Computed values

two-Si-backed N dangling-bond trap near Si3N4 on polar-face Al0.25Ga0.75N, 5.2 Å into the amorphous Si3N4 from interface 1, the metal face, (0001), of Al0.25Ga0.75N against Si3N4, total charge 0, reaction: N• + H2 → N-H + H by r2SCAN+rVV10 + transition-state theory with a kT/h prefactor (remark: one path at one site in one model; not checked against measurements) → log10 of the zero-point-energy-corrected forward reaction frequency in Hz (s⁻¹) at 125 °C 6.2, log10 of the zero-point-energy-corrected forward reaction frequency in Hz (s⁻¹) at 400 °C 9.2, log10 of the reverse-reaction rate per second with zero-point vibrational energy correction, 125 °C 4.7, log10 of the reverse-reaction rate per second with zero-point vibrational energy correction, 400 °C 8.3
formation of [Ga(C3H2O4)2(H2O)2]⁻ from [Ga(C3H2O4)(H2O)4]⁺ and C3H2O4²⁻ in aqueous solution with release of 2 H2O, ligand, in any protonation state: malonate by PBE0-D3(BJ)/SMD//B3LYP-D4 with 12 explicit outer waters (remark: the same calculation in ωB97M-V/SMD missed its lab check; the method's mean absolute error on like measurements is 2.2 log units) → log stability constant (log₁₀ K) at 25 °C 8.4
dissociation of adsorbed Al(C2H5)Cl into adsorbed Al(C2H5) and Cl on the Al/Ni-terminated NiAl(110) surface by harmonic transition-state theory on r2SCAN+rVV10//rev-vdW-DF2 (remark: the same calculation in rev-vdW-DF2 missed its lab check on barriers; no saddle was found on the path) → decadic logarithm of the forward rate coefficient in s⁻¹ at 200 °C 9.5, decadic logarithm of the forward rate coefficient in s⁻¹ at 300 °C 10.2, decadic logarithm of the forward rate coefficient in s⁻¹ at 400 °C 10.7
gas-phase ion-pair formation e⁻ + Ru(EtCp)Et → RuEt⁺ (rearranged) + EtCp⁻ + e⁻ by PBE0-D3(BJ)//ωB97X-D3(BJ) (remark: not checked against measurements) → thermodynamic threshold energy at 0 K 9.17 eV
bare Si(100) slab with p(2×2) dimer buckling, surface Si atom (bonded to 3 Si, and to C of the adsorbate; 0.3 Å below the adsorbate-free surface's top heavy atom) beside reacted Si(OEt)4 (split into C6H15O3Si (on Si) and C2H5O (on Si)), coverage 0.85 per nm² by HSE06 ΔSCF on r2SCAN+rVV10 geometries (remark: its lab check passed, but had no case like this; other products may be lower) → Si 2p3/2 core-electron binding energy (CEBE) from the adsorbate-free substrate's vacuum level on a scale anchored to one measured line 104.73 eV, binding energy offset of the silicon 2p3/2 photoemission peak from the substrate's own peak 0.43 eV
bare Mo(110), inhibitor layer of diethyl disulfide (bound by Et2S2 → 2 C2H5S*), 1.54 nm² cell by rev-vdW-DF2//r2SCAN+rVV10 (remark: r2SCAN+rVV10 missed its lab check on layers' densities and losses) → reaction energy per added molecule from 0 to 0.7 per nm² -5.36 eV, reaction energy per added molecule from 0.7 to 1.3 per nm² -5.26 eV, reaction energy per added molecule from 1.3 to 2 per nm² -5.08 eV, reaction energy per added molecule from 2 to 2.6 per nm² -4.24 eV, reaction energy per added molecule from 2.6 to 3.3 per nm² -2.86 eV
amorphous AlOF, ligand transfer F* + AlCl(CH3)2 → CH3* + AlFCl(CH3), which hands CH3 to a top Al atom (originally bonded to 4 F and 2 O), 1.39 nm² cell by HSE06-D3(BJ)//r2SCAN+rVV10 (remark: r2SCAN+rVV10 missed its lab check on barriers; a higher saddle may lie on the way; a lower path may exist; one site of one small amorphous model; the barrier may be largely the molecule's release from another site; the starting site has a lower form) → saddle-point energy relative to the separated reactants 0.25 eV, activation energy of the reverse reaction, measured from the adsorbed products 2.22 eV, highest overall barrier between any state and a later state, with the desorption step counted 2.23 eV
amorphous In-Ga-Zn oxide (In:Ga:Zn = 1:4:1), Ga atom (bonded to 4 O; 3.74 Å from the defect) at interstitial H (charge -1; as a hydroxyl; nearest metals Ga at 2.6 Å, In at 2.7 Å, In at 2.8 Å, In at 2.9 Å and Zn at 2.9 Å) by r2SCAN (remark: such values missed their lab check; a learned potential made the glass; metals trap two of the electrons, and in HSE06 such forms are almost never as stable as charge +1; includes a lasting rearrangement of the glass; the sign means little, as η is near 1) → ⁷¹Ga C_Q -14.7 MHz, ηQ 0.96
clean (0001) surface of ruthenium, reaction PhPO3H2 → C6H6O3P* + H* (by O-H scission; PhPO3H2 = phenylphosphonic acid), 1.01 nm² cell by RPBE//r2SCAN+rVV10 (remark: r2SCAN+rVV10 missed its lab check on barriers) → reaction barrier from the adsorbed state 0.39 eV, ΔE‡ relative to the separated reactants -0.40 eV
otherwise H-saturated 4H-SiC(000-1), reaction H(g) + Cl* → HCl(g) (abstraction by a radical) at a surface C atom, a neighbouring C bears H, 0.98 nm² cell by ωB97M-V//r2SCAN+rVV10 (remark: r2SCAN+rVV10 missed its lab check on barriers) → energy barrier measured from the adsorbed state 0.19 eV, ΔETS with reactants at infinite separation as reference 0.24 eV, reverse reaction barrier relative to the adsorbed product state 1.17 eV, energetic span δE, max(Ej − Ei) with state j after state i, desorption included 0.24 eV
the gas-phase ligand exchange Ga(CH3)3 + BCl3 → Ga(CH3)2Cl + BCl2CH3 by CCSD(T)//ωB97X-D3(BJ) (remark: not checked against measurements) → ΔH of reaction at 298 K -88.2 kJ mol⁻¹
anatase-phase TiO2 with 1 Sc substituted for Ti and 1 H inserted interstitially in a cell of 8 formula units, lowest arrangement found, stress-free, space group Cm, the ideal anatase cell's axes a ≤ b, single domain at 0 K and fixed strain by LDA (remark: the same calculation in r2SCAN+rVV10 missed its lab check) → secant permittivity along a between ±1 MV/cm 48.9, ΔPa at E = 1 MV/cm (stiffer polarity) 4.15 μC/cm², stored energy density at 1 MV/cm along a (stiffer field polarity) 2.04 J/cm³, dielectric polarisation induced along a by a 1 MV cm⁻¹ field in the higher-permittivity sense 4.33 μC/cm², volumetric energy density on charging to 1 MV cm⁻¹ in the dielectrically softer sense along a 2.17 J/cm³